First-principles data

PBEsol (partly with r²SCAN force constants) + T-matrix and Boltzmann transport run on boron nitride (BN) in F-43m, cubic, hydrogen substituting for nitrogen (H_N), defect charge +1, spin moment 1 μB, phonon-electron scattering not included (remark: the same calculation in r2SCAN missed its lab check on dopants that give free carriers; the defect's scattering is probably a little low; leaves out scattering by the defect's spin or reorientation; from a small supercell, whose images affect the defect strongly) finished: critical defect density nc for a 10% loss of lattice thermal conductivity (LTC) at 300 K = 2.8e+18 per cm³, critical defect density nc for a 50% loss of lattice thermal conductivity (LTC) at 300 K = 4.1e+19 per cm³
r²SCAN + T-matrix and Boltzmann transport run on β-Ga2O3 in C2/m, P on O's site, threefold (two tetrahedral Ga neighbors) O site, charge -1, P relaxed off the site, no free-carrier scattering, averaged over directions (remark: this method missed its lab check on dopants that give free carriers; the defect's scattering is probably a little low) finished: critical defect density nc for a 10% loss of lattice thermal conductivity (LTC) at 300 K = 3e+19 per cm³, critical defect density nc for a 50% loss of lattice thermal conductivity (LTC) at 300 K = 5e+20 per cm³
PBEsol (partly with r²SCAN force constants) + T-matrix and Boltzmann transport run on wurtzite aluminum nitride in P63mc, hexagonal, vanadium substituting for aluminum, +2 charge state, excluding phonon scattering by free carriers, isotropic average (remark: the same calculation in r2SCAN missed its lab check on dopants that give free carriers; the defect's scattering is probably a little low) finished: critical defect density nc for a 10% loss of lattice thermal conductivity (LTC) at 300 K = 1.4e+19 per cm³, critical defect density nc for a 50% loss of lattice thermal conductivity (LTC) at 300 K = 1.9e+20 per cm³
r²SCAN + T-matrix and Boltzmann transport run on indium gallium zinc oxide (ZnInGaO4) in R3m, rhombohedral, silicon substituting for gallium (Si_Ga), ordered structure, charge state +1, phonon-carrier scattering neglected, directionally averaged (remark: this method missed its lab check on dopants that give free carriers; the defect's scattering is probably a little low; the real, disordered material conducts heat much less well) finished: critical defect density nc for a 10% loss of lattice thermal conductivity (LTC) at 300 K = 2.2e+20 per cm³